First-principles data

| Formula | Symmetry | Functional | Total magnetic moment per atom [μ_B/atom] |
|---|---|---|---|
| BaMgHg2S4 | I222 | r2SCAN+rVV10 | 0.00 |
| AgNaO<sub>4</sub>Sc<sub>2</sub> | R-3m, No. 166 | r²SCAN | 0.00 |
| matlockite-type ClFSr | P4/nmm, No. 129 | r2SCAN+rVV10 | 0.00 |
| Ce4H(NH2)3N4 | Cm | GGA-PBEsol | 0.00 |
| CrVO4-type O<sub>4</sub>PTl | - | r2SCAN+rVV10 | 0.00 |
| IInO<sub>5</sub> | C2/m, No. 12 | HSE06+D3 | 0.00 |
| BrLuO | P4/nmm, No. 129 | r2SCAN+rVV10 | 0.00 |
| AlRuU | P-62m, No. 189 | GGA-PBE | 0.58 |